Computed values

Ag2MgSnS4 (space group P-42m) by DFT (r2SCAN) → ratio of bulk modulus to shear modulus 3.74, vl 4.28 km s⁻¹, shear wave velocity 1.90 km s⁻¹, average sound velocity 2.15 km s⁻¹, Debye temperature θD 222 K, minimum lattice thermal conductivity κ_min 0.54 W/(m K)
V3NiRu4 (space group I4/mmm) by DFT (r2SCAN) → cell volume per atom 13.1 Å3/atom
Fe3Ni4Ir (space group C2/m) by DFT (r2SCAN) → site-resolved magnetic moment (Ir) 0.73 μ_B
NiPdAs4 (space group P21/c) by DFT (r2SCAN) → interband ε2 averaged over 800–2500 nm 30
ordered CoPtGe0.5Si0.5 (space group P4mm) by hybrid DFT (HSE06) → calculated VBM–CBM gap 0.00 eV
Hf6Zn5Ga (space group Immm) by DFT (r2SCAN) → L* value 80, CIELAB red-green coordinate a* -1, b* value 2, CIELAB chroma C* 2
BaCa2Bi2O7 (space group I4/mmm) by hybrid DFT (HSE06) → calculated VBM–CBM gap 0.00 eV
Zr3Au4Ge2 (space group P-62m) by DFT (r2SCAN) → NN Au–Ge separation 2.55 angstrom, shortest Au–Au bond length 2.76 angstrom, NN Zr–Au separation 2.83 angstrom
ordered Ta0.75Nb0.25VO5 (space group Pm) by hybrid DFT (HSE06) → calculated minimum direct band gap 3.50 eV, calculated electronic band gap Eg with SOC included 3.46 eV, calculated lowest direct energy gap with spin–orbit effects 3.49 eV
Sc2Ti3Si4 (space group P21/c) by DFT (r2SCAN) → plasma energy 2.15 eV, square root of the mean-square Fermi velocity 2.04 ×10⁵ m/s, interconnect figure of merit ρλ 23.2 ×10⁻¹⁶ Ω m², ωp,min 1.98 eV, maximum Drude plasma frequency 2.24 eV, ρ × λ (best axis) 21.5 ×10⁻¹⁶ Ω m²
C6H6CoNO3P (space group P-1) by r2SCAN+rVV10 shifted to the HSE06 gap → principal index of refraction at λ = 589 nm with vibration direction 36° from c 1.58, real part of the refractive index at 589 nm with the electric field 48° off the a axis 1.79, 589 nm refractive index along an indicatrix axis inclined at 33° to b 1.90
Mg4IrAg3 (space group P4/mmm), Mössbauer hyperfine parameters of 193Ir by DFT (r2SCAN) → Ir isomer shift δ (vs. Ir metal) -0.34 mm/s
PrCo3P2 (space group Pmmn) by DFT (r2SCAN) → average QTAIM atomic volume of Pr 17.5 Å^3, average QTAIM atomic volume of Co 11.5 Å^3, average QTAIM atomic volume of P 15.6 Å^3
HfVMn4 (space group R3m) by DFT (r2SCAN) → interband ε2 averaged over 800–2500 nm 30
Ag2ZnIn2S5 (space group Cm) by DFT (r2SCAN) → average QTAIM atomic volume of Ag 22.4 Å^3, average QTAIM atomic volume of Zn 13.6 Å^3, average QTAIM atomic volume of In 18.9 Å^3, average QTAIM atomic volume of S 27.7 Å^3
Sr3InAlSn2 (space group Imm2) by DFT (r2SCAN) (remark: metallic, and in good metals electrons carry most of the heat) → ratio of bulk modulus to shear modulus 1.44, vl 3.98 km s⁻¹, shear wave velocity 2.39 km s⁻¹, average sound velocity 2.64 km s⁻¹, Debye temperature θD 246 K, minimum lattice thermal conductivity κ_min 0.47 W/(m K)
Ni4PdAu (space group F-43m) by DFT (r2SCAN) → imaginary part of the interband dielectric function at 3 eV 11, imaginary part of the interband dielectric function at 5 eV 5.3
CaIr4In2Ge4 (space group I-42m) by DFT (r2SCAN) → Bader partial charge averaged over Ca sites 1.46 e, Bader partial charge averaged over Ir sites -1.05 e, Bader partial charge averaged over In sites 0.68 e, Bader partial charge averaged over Ge sites 0.34 e
C4N4S4Cl2 (space group Pbca) by r2SCAN+rVV10 shifted to the HSE06 gap → real part of the refractive index for E ∥ a at 589 nm 3.64, index of refraction along b at a wavelength of 589 nm 4.57, refractive index along the c axis at 589 nm 3.06
Cs3Na2PuCl9 (space group P-3m1) by r2SCAN+rVV10 → distance to the convex hull 35 meV/atom, atomization energy per atom 3.60 eV/atom, ρ 3.62 g cm⁻³, ΔHf (incl. SOC) -2.273 eV/atom
LaPt2Si (space group Cmcm) by DFT (r2SCAN) → optical dielectric constant (real part, 633 nm) -0.08, imaginary part of the dielectric function at 633 nm 14
FeRh4ZnGa2 (space group P4/mmm) by DFT (r2SCAN) → NN Fe–Rh separation 2.58 angstrom, NN Rh–Ga separation 2.58 angstrom, NN Rh–Zn separation 2.59 angstrom
Cu2FeGaO4 (space group P-3m1) by r2SCAN+U → Bader partial charge averaged over Cu sites 0.60 e, Bader partial charge averaged over Fe sites 1.90 e, Bader partial charge averaged over Ga sites 1.99 e, Bader partial charge averaged over O sites -1.27 e
Sr9As4S15 (space group R3m) by r2SCAN+rVV10 → As 4s electron count per atom (filled states) 1.8, arsenic 4s band centre (filled states only, valence band top at zero) -10.23 eV, As 4p electron count per atom (filled states) 2.8, S 3p electron count per atom (filled states) 5.1, sulfur 3p band centre (filled states only, valence band top at zero) -1.86 eV